Simulation summary

Compound, System, Method, Result
polar orthorhombic (Pca21) Hf0.5Zr0.5O2 with Sr on 3.12% of the cation sites and compensating vacancies on 1.56% of the O sites, "clamped to the polar phase's (001) plane at +2% biaxial strain, in its own lowest orientation, one quasi-random Zr16Hf15SrO63 cell", r2SCAN+rVV10, effective coordination number of Sr 6.3; average bond length of Sr 2.454 Å; effective coordination number of Hf 6.5; average bond length of Hf 2.135 Å; effective coordination number of Zr 6.5; average bond length of Zr 2.150 Å
"monoclinic ZrO₂ (P21/c) alloyed with Sr and W at 6.25% and 6.25% of the metal sites, respectively", "fully relaxed, single Zr₂₈Sr₂W₂O₆₄ SQS", r2SCAN+rVV10, effective coordination number of Sr 6.7; average bond length of Sr 2.378 Å; effective coordination number of Zr 6.6; average bond length of Zr 2.141 Å; effective coordination number of W 6.2; average bond length of W 1.968 Å
"Sr:Hf₀.₂₅Zr₀.₇₅O₂ in the antipolar Pbca phase, 3.12 cation% Sr, with compensating V_O on 1.56% of O sites", "fully relaxed, single Zr₂₄Hf₇SrO₆₃ SQS", r2SCAN+rVV10, effective coordination number of Sr 6.3; average bond length of Sr 2.452 Å; effective coordination number of Zr 6.7; average bond length of Zr 2.144 Å; effective coordination number of Hf 6.9; average bond length of Hf 2.136 Å